Within PBEsol, a (001) surface slab of CuNiTe (ca. 12 Å thick, in the ordered crystal's own setting, outermost Cu sites occupied by Mn) is found to have a net magnetic moment μ of 0.72 μ_B/atom.
Within r²SCAN, the (100) facet of PbSe$_{5}$Sr$_{4}$ (I4/m) (slab thickness = 14.7 Å) is found to have a calculated energy gap of 2.28 eV.
Within AK13, Be$_{6}$NiO$_{8}$ (Fm$\bar{3}$m) is found to have an electron effective mass m* of 1.12 m₀.
Within r²SCAN, the (110) surface of Zr2Al3 (P4/m) (18.7 Å film) is found to have a mean density of states in a window of roughly ±0.2 eV centred on E$_{F}$ of 0.597 states/eV per atom.
Substitutional zinc on the aluminum site (ZnAl) in Al$_{2}$NiO$_{4}$ spinel (on 1 of 16 sublattice sites) was studied in r2SCAN+rVV10 (remark: doubtful: the cells may be in different spin or electronic states, so their differences needn't come from the stated change), where its mean density of states in a window of roughly ±0.4 eV centred on E$_{F}$ equals 0.140 states/eV per atom and its maximum site-projected spin moment equals 1.777 Bohr magnetons.
Substitutional nickel on the palladium site (NiPd) in Mg$_{5}$PdZn$_{2}$ (Fmmm) (on 1 of 4 sublattice sites) was studied in HSE06, where its substitutional energy equals 1.75 eV.
The (10-10) surface of CoCuSn2 (P-3m1) (6.9 Å film) was studied in r²SCAN, where its vacuum work function equals 4.38 eV.
Within rMS-RPBEl, a neutral indium-site vacancy (VIn) (site 3 of 4) in As$_{7}$Ga$_{3}$In$_{4}$ (P1) (relative to the pure elements, supercell of 28 atoms) (remark: doubtful: it includes the strain energy of another functional's geometry) is found to have an E$_{f}$ of 2.96 eV.
Substitutional germanium on the oxygen site (GeO) in ferroelectric LiO$_{3}$Ta (on 1 of 24 sublattice sites) was studied in HSE06 (remark: doubtful: a label or description may not fit the structure that was computed), where its avg. dopant–NN distance (4 neighbors) equals 2.369 angstrom.
Within PBEsol, the (010) facet of AgF$_{4}$Sc (P2$_{1}$/c) (slab thickness = 7.8 Å) is found to have an average distance from each atom to its closest neighbor of 2.007 angstrom, a film thickness (nucleus to nucleus) of 6.966 angstrom and a min. internuclear distance of 1.904 angstrom.
The (10$\bar{1}$0) facet of CMo$_{2}$NTa$_{2}$ (P$\bar{3}$m1) (slab thickness = 13.4 Å) was studied in r²SCAN, where its surface energy σ equals 3.09 J m⁻².
Substitutional lead on the copper site (PbCu) in Cu3Au-type Cu$_{3}$Pt (on 1 of 24 sublattice sites) was studied in HSE06, where its substitutional energy equals 0.03 eV.
Al$_{10}$As$_{5}$Ga$_{2}$Sb$_{6}$Si (P3m1) (middle one of the dopant pairs) was studied in MS1 (remark: doubtful: it includes the strain energy of another functional's geometry), where its pair interaction energy (negative = attractive) equals 0.037 eV.
Within rVV10, AsHf$_{2}$SiTe$_{2}$ (P$\bar{4}$m2) (remark: without LO-TO splitting) is found to have a maximum zone-center phonon frequency (no LO-TO splitting) of 321 cm-1.
A neutral magnesium-site vacancy (VMg) (next to 2 Cu, 1 Ir, 5 La and 4 Mg) in CuIrLa$_{2}$Mg$_{4}$ (Amm2) (relative to the pure elements, supercell of 24 atoms) was studied in r2SCAN+SOC (remark: doubtful: it includes the strain energy of another functional's geometry), where its E$_{f}$ equals 1.56 eV.
Within r²SCAN, W substituting for V in VRh3 (Pm-3m) (1 in 8) is found to have a length of lattice vector a of 3.782 angstrom, an avg. dopant–NN distance (12 neighbors) of 2.685 angstrom and a volumetric strain based on volume per atom of 0.629 %.
Within AM05, substitutional magnesium on the lithium site (MgLi) in Cs$_{2}$LiO$_{4}$P (Cmc2$_{1}$) (on 1 of 4 sublattice sites) (remark: doubtful: it includes the strain energy of another functional's geometry) is found to have a substitutional energy of 2.15 eV.
A (10$\bar{1}$0) surface slab of MgO$_{6}$Sc$_{2}$Sn (ca. 9 Å thick, in the ordered crystal's own setting, outermost Sc sites occupied by In) was studied in HISS, where its EA equals 4.35 eV.
Within MACE-MPA-0+D3(BJ) (machine-learned potential), a neutral Al vacancy (next to 4 Sb) in Al5Sb3Te3 (Pmm2) (44-atom cell, from the pure elements) is found to have an E$_{f}$ of 1.55 eV.
Within PBEsol+DMFT, substitutional indium on the molybdenum site (InMo) (next to 1 S, 2 Se and 3 Te) in Mo$_{3}$S$_{2}$SeTe$_{3}$ (Cm) (on 1 of 15 sublattice sites) is found to have a largest screened d-shell local moment in the paramagnetic phase of 0.350 Bohr magnetons and an instantaneous d-shell moment (maximum over sites) of 1.802 Bohr magnetons.
Within HSE06, a neutral Sb vacancy (site 6 of 6) in Ga5Al3As2Sb6 (Pm) (32-atom cell, from the pure elements) is found to have an E$_{f}$ of 3.16 eV.
Within MACE-MPA-0 (machine-learned potential), TiMo11 (Cmmm) is found to have a compression modulus of 294 GPa.
Within r2SCAN+SOC, STi (P$\bar{6}$m2) is found to have a mean density of states in a window of roughly ±0.4 eV centred on E$_{F}$ of 0.271 states/eV per atom.
Within r²SCAN, PbS (P6$_{3}$/mmc) is found to have a compression modulus of 56 GPa. As measured, PbS (galena, Fm-3m) has a bulk modulus of 59.3 GPa.